Simulation summary

Formula  Space group  Case  Functional  Remark  Surface energy [J/m2]
hieratite (potassium hexafluorosilicate)  -  (110) surface plane, thickness t = 11.5 Å  PBEsol  -  0.18
Ni1 Si2 Ti1 (100) surface  Pmmn, No. 59  thickness t = 7.7 Å  PBEsol  -  1.51
Al3 Cu1 La1 (100) surface  I4mm, No. 107  thickness t = 4.3 Å  PET-OMat-S (machine-learned potential)  -  1.22
ilmenite nickel titanate (0001) surface  R-3, No. 148  thickness t = 9.2 Å  PBE  -  0.73
PbSiGe2  R3m  (11-20) surface, 10.4 Å film  PBEsol+D3(BJ)  doubtful: it includes the strain energy of another functional's geometry  0.89
Ag1 Al1 (100) surface  P2/m, No. 10  thickness t = 13.5 Å  PBE+D3  doubtful: it includes the strain energy of another functional's geometry  1.35
ordered W0.5Mo0.5C (10-10) surface  P-3m1, No. 164  thickness t = 10.1 Å  PET-OMat-S (machine-learned potential)  -  2.20
B2 AuZn  Pm-3m  (110) surface, 6.7 Å film  WC  doubtful: it includes the strain energy of another functional's geometry  1.20